First-principles data

According to r2SCAN on HSE06 geometries, B on C's site next to vanadium (V, which isn't a vacancy) on Si's site in 4H-SiC (P63mc) (4H polytype, charge -1, spin 1/2, on the quasi-cubic site of C and the quasi-cubic site of Si, about Cs symmetry, nucleus: Si with 4 C at 1.86 to 1.90 Å, 3.0 Å from the atom with the most spin, mean of 2 alike) (remark: a mean over unlike nuclei or directions; sensitive to the k-mesh; the isotropic part lacks core polarization) has an isotropic ²⁹Si hyperfine coupling a of -33.2 MHz and an axial ²⁹Si hyperfine coupling b (A∥ = a + 2b) of -1.12 MHz.